Calculated properties

O-vacancy defect in low-density a-InGaZnO4 (4.75 g cm⁻³), S7 (168-atom structural model) / HSE06 + transition-state theory with r2SCAN prefactors (remark: a learned potential made the glass; not checked against measurements) / effective activation energy of defect diffusion, charge state +2, 100 to 400 °C 1.64 eV / common logarithm of the pre-exponential diffusion constant D₀ in cm² s⁻¹, charge state +2, 100 to 400 °C -3.1